Computed values

1. ordered Sr0.0625Ca0.9375CuO2 [I4/mmm, #139]: r2SCAN+U shear modulus 74 GPa, Young's modulus 188 GPa
2. hcp Ru [P63/mmc], (0001) surface: RPBE H adsorption energy (RPBE) -0.47 eV, N adsorption energy (RPBE) -0.87 eV, difference in energy of adsorption (H minus N) at the GGA-RPBE level 0.396 eV
3. PbTi2O6 [C2/m, #12]: DFT (r2SCAN) Wulff shape elongation 1.15, flatness of the Wulff polyhedron 1.03, fraction of the Wulff shape covered by the predominant {hkl} family 28 %, Wulff-shape surface energy Σγ_hkl A_hkl/ΣA_hkl 0.908 J m⁻², energy of formation of a 5 nm nanocrystal -2.432 eV atom⁻¹, sphericity (Wulff construction) 0.91
4. Pd6S [P-31c, #163]: DFT (r2SCAN) bulk modulus 154 GPa
5. Gd2Mo3O12 [C2/c]: r2SCAN+U ΔG_OH* 2.35 eV, ΔG_O* − ΔG_OH* 2.46 eV
6. ordered ZnSiAs1.5P0.5 [C2, #5]: hybrid DFT (HSE06) calculated bandgap energy 1.80 eV
7. Rh7WSe36Cl24 [P1, #1]: r2SCAN+rVV10 shear modulus 9 GPa, Young's modulus 23 GPa
8. Y2MgIr2 [P4/mbm, #127]: DFT (r2SCAN) E_surf for the lowest-energy termination of the most easily formed face 0.96 J m⁻²
9. Ir2BeGa [Fm-3m, #225], interstitial F (F_{i}): DFT (r2SCAN) F binding energy (one added atom) -1.46 eV, relaxation volume of one F interstitial 12.2 Å^3, M_tot(host cell + one F atom) − M_tot(host cell) 0.00 Bohr magnetons
10. Ca3SnSe4 [R-3m, #166], start: r²SCAN: G0W0 from r2SCAN lowest direct r2SCAN+G0W0 bandgap 2.50 eV, ΔEg (direct minus fundamental, G0W0 from r²SCAN) 0.00 eV
11. Zr4BN3 [Pm-3m, #221]: DFT (r2SCAN) net magnetic moment μ 0.00 μ_B/atom
12. GaGeO3 [P-31m, #162], Mg substituting for Ga (MgGa): the study of a defect (r2SCAN, along one configuration coordinate) FWHM of the defect emission band at 300 K 0.67 eV, Huang-Rhys factor of the defect 20.5
13. L12 Cu3Au [Pm-3m], (111) surface: DFT (r2SCAN) work function Φ 4.89 eV
14. ordered CaLaFeSn0.875Si0.125O6 [P1, #1]: r2SCAN+U net magnetic moment μ 0.00 μ_B/atom
15. BaMg4Ge2 [P4_2/mnm, #136]: DFT (r2SCAN) bulk modulus 46 GPa
16. Hf2ZnAl3 [R-3m]: DFT (r2SCAN) E_f -0.50 eV atom⁻¹